BaAg<sub>2</sub>Al<sub>4</sub> (Cmmm); r2SCAN meta-GGA; width of the hyperbolic region: 0.00 eV; mean imaginary part of the interband dielectric function from 800 to 2500 nm: 30
Fe<sub>2</sub>Pt<sub>3</sub>Au (P4/mmm); r2SCAN meta-GGA; width of the hyperbolic region: 0.00 eV; mean imaginary part of the interband dielectric function from 800 to 2500 nm: 28
vanadium (P6<sub>3</sub>/mmc); r2SCAN meta-GGA; width of the hyperbolic region: 0.00 eV; mean imaginary part of the interband dielectric function from 800 to 2500 nm: 59
Pt3In2As (Cmcm); r2SCAN meta-GGA; width of the hyperbolic region: 0.00 eV; mean imaginary part of the interband dielectric function from 800 to 2500 nm: 41
Ca<sub>2</sub>AgIn<sub>8</sub> (P4/mmm); r2SCAN meta-GGA; width of the hyperbolic region: 0.00 eV; mean imaginary part of the interband dielectric function from 800 to 2500 nm: 61
YNiPt (Imma); r2SCAN meta-GGA; width of the hyperbolic region: 0.00 eV; mean imaginary part of the interband dielectric function from 800 to 2500 nm: 47
Ba<sub>4</sub>Cu<sub>3</sub>Al (Pmm2); r2SCAN meta-GGA; width of the hyperbolic region: 0.00 eV; mean imaginary part of the interband dielectric function from 800 to 2500 nm: 23
Y<sub>6</sub>As<sub>2</sub>TeS<sub>3</sub> (C2/m); r2SCAN meta-GGA; width of the hyperbolic region: 0.00 eV; mean imaginary part of the interband dielectric function from 800 to 2500 nm: 17
CaZr<sub>4</sub>S<sub>8</sub> (C2/m); r2SCAN meta-GGA; width of the hyperbolic region: 0.98 eV; mean imaginary part of the interband dielectric function from 800 to 2500 nm: 0.63
Ti<sub>8</sub>In<sub>2</sub>C<sub>3</sub>N<sub>3</sub> (P-3m1); r2SCAN meta-GGA; width of the hyperbolic region: 0.00 eV; mean imaginary part of the interband dielectric function from 800 to 2500 nm: 37
Y<sub>2</sub>NiRh (P2<sub>1</sub>/m); r2SCAN meta-GGA; width of the hyperbolic region: 0.00 eV; mean imaginary part of the interband dielectric function from 800 to 2500 nm: 25
MgZrCu<sub>3</sub> (Cmcm); r2SCAN meta-GGA; width of the hyperbolic region: 0.00 eV; mean imaginary part of the interband dielectric function from 800 to 2500 nm: 56
ordered Sr<sub>0.5</sub>Ca<sub>0.5</sub>Zn<sub>2</sub> (Imm2); r2SCAN meta-GGA; width of the hyperbolic region: 0.00 eV; mean imaginary part of the interband dielectric function from 800 to 2500 nm: 39
CaMg<sub>3</sub>Ir (P2<sub>1</sub>/m); r2SCAN meta-GGA; width of the hyperbolic region: 0.00 eV; mean imaginary part of the interband dielectric function from 800 to 2500 nm: 41
MgPtSn (Pnma); r2SCAN meta-GGA; width of the hyperbolic region: 0.00 eV; mean imaginary part of the interband dielectric function from 800 to 2500 nm: 41
ThNi<sub>2</sub>H<sub>2</sub> (P6/mmm); r2SCAN meta-GGA; width of the hyperbolic region: 0.00 eV; mean imaginary part of the interband dielectric function from 800 to 2500 nm: 41